Computed values

According to HISS, a Si vacancy with added H near the interface of amorphous SiO2 on amorphous InGaZnO4 (1.8 Å into the amorphous SiO2 from interface 1) (remark: one site in one model; includes a wider rearrangement of the stack; the same calculation in HSE06 missed its lab check) has an E(+1/-1) − E_V, with E_V of amorphous InGaZnO4 of 2.51 eV.